CsIF8 in P4/nmm, #129 / HSE06 / theoretical electronic band gap: 4.1 eV
SnGaTi6 in Pm-3, #200 / r²SCAN / theoretical electronic band gap: 0.0 eV
Hf3Re2Tl in P4/mmm / r²SCAN / theoretical electronic band gap: 0.0 eV
inverse perovskite SnCa3O / GW (G0W0@HSE06) / theoretical electronic band gap: 0.7 eV
Ba2TiSe4 in Pnma / r²SCAN+rVV10 / theoretical electronic band gap: 1.9 eV
In2Al in C2/c / r²SCAN / theoretical electronic band gap: 0.0 eV
(H3O)Br·2H2O in P1, #1 / HSE06 / theoretical electronic band gap: 5.3 eV
Be2PuNaH8 in P-3, #147 / r²SCAN / theoretical electronic band gap: 0.0 eV
AlPt3V12 in Pmmm, #47 / r²SCAN / theoretical electronic band gap: 0.0 eV
MgUF5 in C2/c / HSE06 / theoretical electronic band gap: 2.5 eV
CsAgGeF6 in P312 / HSE06 / theoretical electronic band gap: 5.1 eV
SnNiFeTi in F-43m, #216 / HSE06 / theoretical electronic band gap: 0.0 eV
Ga2Ag4La in Cmmm, #65 / r²SCAN / theoretical electronic band gap: 0.0 eV
CsNBr in P-3m1, #164 / HSE06 / theoretical electronic band gap: 5.3 eV
InK2Cl3 in Pmmn, #59 / HSE06 / theoretical electronic band gap: 3.8 eV
ordered ZrI1.5Cl1.5 in P-62m, #189 / HSE06 / theoretical electronic band gap: 0.9 eV